First-principles data

Task: estimate the PBE+D3(BJ) result for a V_N (q = 0) center (next to 1 Ga) in Sr6AlGaN6 (P-6, no. 174) (28-atom cell, from the pure elements) (remark: doubtful: it includes the strain energy of another functional's geometry).
Answer: defect formation energy 2.1 eV

Q: What does optB88-vdW give for a neutral Ga vacancy in Ga (Cmce) (32-atom cell, from the pure elements) (remark: doubtful: it includes the strain energy of another functional's geometry)?
A: The defect formation energy is 0.4 eV.

Task: estimate the MACE-MPA-0 (machine-learned potential) result for an O_i (q = 0) center in HfTe2 (P-3m1, no. 164) (27-atom cell, Hf-rich) (remark: doubtful: it includes the strain energy of another functional's geometry).
Answer: defect formation energy -2.3 eV

Task: estimate the r²SCAN result for a V_B (q = 0) center (site 4 of 5) in AlB5As6 (Pm, no. 6) (24-atom cell, from the pure elements) (remark: doubtful: it includes the strain energy of another functional's geometry).
Answer: defect formation energy 1.8 eV

Q: What does PBE+rVV10L give for a V_O (q = 0) center (site 5 of 5) in Mg3Zn5O8 (Amm2, no. 38) (32-atom cell, from the pure elements) (remark: doubtful: it includes the strain energy of another functional's geometry)?
A: The defect formation energy is 3.8 eV.

Q: What does PET-OMAD-S (machine-learned potential) give for a V_Se (q = 0) center in PbCdSSe (R3m, no. 160) (28-atom cell, from the pure elements)?
A: The defect formation energy is 2.1 eV.

Q: What does SevenNet-0 (machine-learned potential) give for an O_i (q = 0) center in beta-Si3N4 (28-atom cell, N-rich)?
A: The defect formation energy is 2.0 eV.

Task: estimate the rev-vdW-DF2 result for a neutral In-on-Sc antisite (site 2 of 3) in Sc5InN6 (P2/m) (24-atom cell, from the pure elements) (remark: doubtful: it includes the strain energy of another functional's geometry).
Answer: defect formation energy 5.0 eV

Q: What does r²SCAN give for a neutral Se vacancy (next to 3 Mo) in MoVS2Se2 (P3m1) (24-atom cell, from the pure elements) (remark: doubtful: it includes the strain energy of another functional's geometry)?
A: The defect formation energy is 2.5 eV.

Q: What does DFT-LDA give for a H_i (q = 0) center in α-Zr (36-atom cell, from the pure elements) (remark: doubtful: it includes the strain energy of another functional's geometry)?
A: The defect formation energy is -0.8 eV.

Task: estimate the rev-vdW-DF2 result for a V_W (q = 0) center in WS2 (P63/mmc, no. 194) (24-atom cell, W-rich) (remark: doubtful: it includes the strain energy of another functional's geometry).
Answer: defect formation energy 6.2 eV

Q: What does PET-OMat-S (machine-learned potential) give for an Ar_i (q = 0) center in CrB-type YbSi (Cmcm, no. 63) (32-atom cell, Yb-rich)?
A: The defect formation energy is 4.3 eV.